With r²SCAN, we obtain for Pb₂GaSbO₆ (P4/mmm) a cell volume per atom of 13 Å³ per atom.
Calculations on ordered In₀.₅Al₀.₅P (P-4m2) (+1.6% uniaxial strain along [001]) with LDA yield a cell volume per atom of 22 Å³ per atom.
With r²SCAN, we obtain for titanium orthosilicate (Cmmm) a cell volume per atom of 9 Å³ per atom.
With MACE-MPA-0 (machine-learned potential), we obtain for CdMnTe2 (Cm) (+1.2% uniaxial strain along [010]) a cell volume per atom of 35 Å³ per atom.
Calculations on ordered Zn₀.₂₅Cd₀.₇₅S (Cm) (+2% uniaxial strain along [001]) with PBE+D3(BJ) yield a cell volume per atom of 24 Å³ per atom.
Calculations on TaTi₂RuSi₄ (Pmmm) with MS2 yield a cell volume per atom of 14 Å³ per atom.
With PET-MAD-S 1.6 (machine-learned potential), we obtain for TaVS₅ (I4mm) (at 4 GPa) a cell volume per atom of 29 Å³ per atom.
With PET-OMat-S (machine-learned potential), we obtain for Sc2Nb2AuAg (P1) (Cm order) a cell volume per atom of 19 Å³ per atom.